Computed values

the reaction Ti(CH3CH(CH3)O)4(g) + 3/2 [Al(N(CH3)2)3]2(g) → Al3Ti(s) + 4 CH3C(CH3)O(g) + 9 CH3NCH2(g) + 13/2 H2(g) was studied in RPBE//rev-vdW-DF2 (remark: this method missed its lab check, putting depositions too far uphill), where its electronic energy change of the reaction, ΔE equals 16.17 eV, its reaction Gibbs energy at 200 °C with all gaseous species at partial pressures of 1 bar equals 1.09 eV, its reaction Gibbs energy at 300 °C with all gaseous species at partial pressures of 1 bar equals -1.55 eV and its reaction Gibbs energy at 400 °C with all gaseous species at partial pressures of 1 bar equals -4.20 eV.
Within rev-vdW-DF2, the reaction 5 TaF5(g) + 7/2 H2(g) + 6 NH3(g) → Ta5N6(s) + 25 HF(g) (remark: this method missed its lab check, putting depositions too far uphill) is found to have an electronic energy change of the reaction, ΔE of 17.63 eV, a reaction Gibbs energy at 200 °C with all gaseous species at partial pressures of 1 bar of 11.41 eV, a reaction Gibbs energy at 300 °C with all gaseous species at partial pressures of 1 bar of 10.17 eV and a reaction Gibbs energy at 400 °C with all gaseous species at partial pressures of 1 bar of 8.91 eV.
Within RPBE//rev-vdW-DF2, the reaction TaCl5(g) + 2 SiCl4(g) + 13/2 H2(g) → TaSi2(s) + 13 HCl(g) (remark: this method missed its lab check, putting depositions too far uphill) is found to have an electronic energy change of the reaction, ΔE of 7.89 eV, a reaction Gibbs energy at 200 °C with all gaseous species at partial pressures of 1 bar of 5.27 eV, a reaction Gibbs energy at 300 °C with all gaseous species at partial pressures of 1 bar of 4.71 eV and a reaction Gibbs energy at 400 °C with all gaseous species at partial pressures of 1 bar of 4.17 eV.
the reaction 3/2 NiAl(s) + Ni(EtCp)2(g) → 1/2 Ni5Al3(s) + 19/2 C(s) + 9/2 CH4(g) was studied in optB88-vdW//rev-vdW-DF2 (remark: this method missed its lab check, putting depositions too far uphill), where its electronic energy change of the reaction, ΔE equals -6.22 eV, its reaction Gibbs energy at 200 °C with all gaseous species at partial pressures of 1 bar equals -8.25 eV, its reaction Gibbs energy at 300 °C with all gaseous species at partial pressures of 1 bar equals -8.62 eV and its reaction Gibbs energy at 400 °C with all gaseous species at partial pressures of 1 bar equals -8.97 eV.
Within optB88-vdW//rev-vdW-DF2, the reaction 2 Ni(Me-amd)2(g) + 1/2 Si2H6(g) → Ni2Si(s) + 4 CH3NC(CH3)NCH2(g) + 7/2 H2(g) (Me-amd: N,N'-dimethylacetamidinate) (remark: this method missed its lab check, putting depositions too far uphill) is found to have an electronic energy change of the reaction, ΔE of 2.03 eV, a reaction Gibbs energy at 200 °C with all gaseous species at partial pressures of 1 bar of -1.91 eV, a reaction Gibbs energy at 300 °C with all gaseous species at partial pressures of 1 bar of -2.59 eV and a reaction Gibbs energy at 400 °C with all gaseous species at partial pressures of 1 bar of -3.28 eV.
Within rev-vdW-DF2, the reaction 3 Ir(Me-amd)(CO)2(g) + 5 SiH3N(CH3)2(g) → Ir3Si5(s) + 3 CH3CHNCH3(g) + 5 CH3NCH2(g) + 3 HCN(g) + 6 CO(g) + 23/2 H2(g) (Me-amd: N,N'-dimethylacetamidinate) (remark: this method missed its lab check, putting depositions too far uphill) is found to have an electronic energy change of the reaction, ΔE of 10.87 eV, a reaction Gibbs energy at 200 °C with all gaseous species at partial pressures of 1 bar of -4.03 eV, a reaction Gibbs energy at 300 °C with all gaseous species at partial pressures of 1 bar of -6.66 eV and a reaction Gibbs energy at 400 °C with all gaseous species at partial pressures of 1 bar of -9.30 eV.
the reaction RhF6(g) + 2 NH3(g) → Rh(s) + N2(g) + 6 HF(g) was studied in rev-vdW-DF2 (remark: this method missed its lab check, putting depositions too far uphill), where its electronic energy change of the reaction, ΔE equals -5.61 eV, its reaction Gibbs energy at 200 °C with all gaseous species at partial pressures of 1 bar equals -8.51 eV, its reaction Gibbs energy at 300 °C with all gaseous species at partial pressures of 1 bar equals -9.06 eV and its reaction Gibbs energy at 400 °C with all gaseous species at partial pressures of 1 bar equals -9.62 eV.
Within optB88-vdW//rev-vdW-DF2, the net deposition reaction Mo(CO)6 (g) + 2⁄3 Si3H8 (g) -> MoSi2 (s) + 6 CO (g) + 8⁄3 H2 (g) (remark: this method missed its lab check, putting depositions too far uphill) is found to have an electronic energy change of the reaction, ΔE of 3.56 eV, a reaction Gibbs energy at 200 °C with all gaseous species at partial pressures of 1 bar of -1.12 eV, a reaction Gibbs energy at 300 °C with all gaseous species at partial pressures of 1 bar of -2.00 eV and a reaction Gibbs energy at 400 °C with all gaseous species at partial pressures of 1 bar of -2.88 eV.
Within rev-vdW-DF2, the reaction Mo((CH3)3CN)2Cl2(g) + 1/2 CH3OH(g) → Mo(s) + 2 CH3C(CH3)NH(g) + C2H4(g) + 1/2 CO(g) + 2 HCl(g) (remark: this method missed its lab check, putting depositions too far uphill) is found to have an electronic energy change of the reaction, ΔE of 4.06 eV, a reaction Gibbs energy at 200 °C with all gaseous species at partial pressures of 1 bar of 0.70 eV, a reaction Gibbs energy at 300 °C with all gaseous species at partial pressures of 1 bar of 0.08 eV and a reaction Gibbs energy at 400 °C with all gaseous species at partial pressures of 1 bar of -0.53 eV.
Within rev-vdW-DF2, the reaction Ir(acac)(CO)2(g) + 12 O3(g) → Ir(s) + 7 CO2(g) + 3/2 H2(g) + 12 O2(g) + 2 H2O(g) (acac: acetylacetonate) (remark: this method missed its lab check, putting depositions too far uphill) is found to have an electronic energy change of the reaction, ΔE of -40.71 eV, a reaction Gibbs energy at 200 °C with all gaseous species at partial pressures of 1 bar of -46.99 eV, a reaction Gibbs energy at 300 °C with all gaseous species at partial pressures of 1 bar of -48.27 eV and a reaction Gibbs energy at 400 °C with all gaseous species at partial pressures of 1 bar of -49.53 eV.
Within rev-vdW-DF2, the reaction 3 Ni(CH2CHCH2)2(g) + SiH4(g) → Ni3Si(s) + 5 CH3CHCH2(g) + CH2CCH2(g) (remark: this method missed its lab check, putting depositions too far uphill) is found to have an electronic energy change of the reaction, ΔE of -5.09 eV, a reaction Gibbs energy at 200 °C with all gaseous species at partial pressures of 1 bar of -6.67 eV, a reaction Gibbs energy at 300 °C with all gaseous species at partial pressures of 1 bar of -7.05 eV and a reaction Gibbs energy at 400 °C with all gaseous species at partial pressures of 1 bar of -7.43 eV.
the reaction 1/2 Co2(CO)8(g) + 4 SiH2I2(g) → CoSi2(s) + 2 SiI4(g) + 4 CO(g) + 4 H2(g) was studied in rev-vdW-DF2 (remark: this method missed its lab check, putting depositions too far uphill), where its electronic energy change of the reaction, ΔE equals 1.44 eV, its reaction Gibbs energy at 200 °C with all gaseous species at partial pressures of 1 bar equals -1.91 eV, its reaction Gibbs energy at 300 °C with all gaseous species at partial pressures of 1 bar equals -2.53 eV and its reaction Gibbs energy at 400 °C with all gaseous species at partial pressures of 1 bar equals -3.16 eV.